Computed values

| crystal | case | theory | remark | result |
|---|---|---|---|---|
| elementary step NH₃* → NH₂* + H* on Cl-covered Mo(110) with 5.3 preadsorbed Cl atoms per nm² | slab area 1.12 × 10⁻¹⁴ cm² per cell | harmonic transition-state theory on optB88-vdW//rev-vdW-DF2 | the same calculation in rev-vdW-DF2 missed its lab check on clean surfaces' barriers; the layer rearranges into a higher form than its reference, and a lower one may exist | base-10 logarithm of the forward reaction rate constant in s⁻¹ at 200 °C 3.2; base-10 logarithm of the forward reaction rate constant in s⁻¹ at 300 °C 4.8; base-10 logarithm of the forward reaction rate constant in s⁻¹ at 400 °C 6.0; log10 kb (s⁻¹ per site, unit coverages) at 300 °C 0.1 |
| decomposition of surface-bound CCH₂CH₂C to surface-bound CCH₂CHC and hydrogen adatom on Ir(111) | - | harmonic transition-state theory on optB88-vdW//rev-vdW-DF2 | the same calculation in rev-vdW-DF2 missed its lab check on barriers | base-10 logarithm of the forward reaction rate constant in s⁻¹ at 200 °C 2.8; base-10 logarithm of the forward reaction rate constant in s⁻¹ at 300 °C 4.6; base-10 logarithm of the forward reaction rate constant in s⁻¹ at 400 °C 5.9; log10 kb (s⁻¹ per site, unit coverages) at 300 °C 6.7 |
| reaction cyclo[C(C(C)(CH2))CH(O)CC(C)CHCH]* → CH2C(C)CCHCHC(C)CCHO* on Ru(0001) | - | harmonic transition-state theory on rev-vdW-DF2 | this method missed its lab check on barriers | base-10 logarithm of the forward reaction rate constant in s⁻¹ at 200 °C 9.3; base-10 logarithm of the forward reaction rate constant in s⁻¹ at 300 °C 10.1; base-10 logarithm of the forward reaction rate constant in s⁻¹ at 400 °C 10.6; common logarithm of the rate constant of the back reaction in s⁻¹ at 300 °C 3.9 |
| N₂* → 2 N* on Rh(111) | - | harmonic transition-state theory on r²SCAN+rVV10//rev-vdW-DF2 | the same calculation in rev-vdW-DF2 missed its lab check on barriers; the slab's lower magnetic state isn't used | base-10 logarithm of the forward reaction rate constant in s⁻¹ at 200 °C -10.7; base-10 logarithm of the forward reaction rate constant in s⁻¹ at 300 °C -6.7; base-10 logarithm of the forward reaction rate constant in s⁻¹ at 400 °C -4.0; log10 kb (s⁻¹ per site, unit coverages) at 300 °C -10.2; log10 of the reaction probability per gas-surface collision at 300 °C -15.8 |